Computed values

| Crystal | System | Theory | Remark | Soft-mode dielectric strength normalised to the sum over all polar phonons (E ∥ c) |
|---|---|---|---|---|
| aluminum- and chlorine-doped TiO2 anatase (1 Al in place of titanium and 1 Cl in place of oxygen in 8 formula units) | lowest arrangement found, stress-free, space group P1, the ideal anatase cell's axes a ≤ b | LDA | the same calculation in r2SCAN+rVV10 missed its lab check; the cell is polar, so this may be a frozen ferroelectric's response | 0.16 |
| anatase-phase TiO2 with 1 Er substituted for Ti and 1 H inserted interstitially in a cell of 8 formula units | lowest arrangement found, stress-free, space group P1, the ideal anatase cell's axes a ≤ b | LDA | the same calculation in r2SCAN+rVV10 missed its lab check; functionals disagree on whether it's polar; the cell is polar, so this may be a frozen ferroelectric's response | 0.24 |